compound & case & method & remark & ΔE_ads for the molecularly adsorbed state (negative = stable) [eV] \\
\hline
monoclinic HfO2(-111) hydroxylated to 2.3 OH/nm² at terminal sites and 2.3 OH/nm² at bridging sites & HfCl4 adsorbed on a full inhibitor layer of (dimethylamino)trimethylsilane (bound by SiMe3(NMe2) + H* → SiC3H9* + C2H7N; 3.1 per nm²), 1.31 nm² surface unit cell & ωB97M-V//r2SCAN+rVV10 & not checked against measurements & -0.40 \\
pristine (100) surface of TiN & tricarbonyl(1,3-cyclohexadiene)ruthenium adsorbed on a full inhibitor layer of 3-hexyne (bound by hexyne → C6H9* + ½ H2; 2.8 per nm²), less one molecule per cell,, 1.78 nm² surface unit cell & r2SCAN+rVV10 & not checked against measurements & -0.93 \\